Q: What does SevenNet-0 (machine-learned potential) give for a neutral Pt-on-Co antisite defect in Y$_{5}$Co$_{2}$Pt [Fmmm] (32-atom supercell, referenced to the pure elements)?
A: The ΔE$_{f}$ is -2.01 eV.

Task: estimate the rev-vdW-DF2 result for a neutral C interstitial in HfZrCS [P-3m1] (32-atom supercell, referenced to the pure elements) (remark: doubtful: it includes the strain energy of another functional's geometry).
Answer: ΔE$_{f}$ 2.84 eV

Q: What does r2SCAN-L give for a neutral Sn interstitial in Zr6FeSn2 [P-62m] (27-atom cell, from the pure elements) (remark: doubtful: it includes the strain energy of another functional's geometry)?
A: The ΔE$_{f}$ is 2.19 eV.

Task: estimate the r2SCAN+SOC result for a neutral Sb vacancy (site 2 of 4) in In5GaAs2Sb4 [P1] (36-atom cell, from the pure elements) (remark: doubtful: it includes the strain energy of another functional's geometry).
Answer: ΔE$_{f}$ 2.36 eV

Task: estimate the DFT-PBEsol result for a neutral La vacancy in BaLa2Pt [R-3m] (28-atom cell, from the pure elements).
Answer: ΔE$_{f}$ 1.97 eV

Task: estimate the vdW-DF2 result for the neutral Cs vacancy in CsCuZrSe$_{3}$ [Cmcm] (36-atom supercell, referenced to the pure elements) (remark: doubtful: it includes the strain energy of another functional's geometry).
Answer: ΔE$_{f}$ 2.42 eV

Q: What does DFT-HSE06 give for a neutral Ga-on-Te antisite defect in Ga$_{2}$STe$_{2}$ [Imm2] (35-atom supercell, referenced to the pure elements) (remark: doubtful: it includes the strain energy of another functional's geometry)?
A: The ΔE$_{f}$ is 2.26 eV.

Q: What does PET-OMAD-S (machine-learned potential) give for a neutral Mo-on-Nb antisite defect (next to 7 Mo, 6 Nb and 1 Pt) in Nb$_{6}$Mo$_{5}$Pt [C2/m] (24-atom supercell, referenced to the pure elements)?
A: The ΔE$_{f}$ is 0.33 eV.